{"formula": "RbLiIBr", "sg": "R3m", "xc": "r²SCAN+D4", "theoretical smallest direct gap [eV]": 4.191}
{"formula": "Mg2ZrSiO6", "sg": "Pmm2", "xc": "PW91", "electron effective mass [electron masses]": 0.41}
{"formula": "SnSi3C4", "sg": "P3m1", "case": "+2.25% biaxial strain in the (0001) plane, other dimensions held", "xc": "HSE06@PBE", "theoretical smallest direct gap [eV]": 3.639}
{"formula": "ordered In0.8Al0.2As", "sg": "R3m", "case": "+3% shear strain between [0001] and [1-100]", "xc": "DFT-r2SCAN", "mean distance to the nearest neighbour [Å]": 2.579, "shortest distance from As to its first shell of neighbours [Å]": 2.451, "longest distance from As to its first shell of neighbours [Å]": 2.657}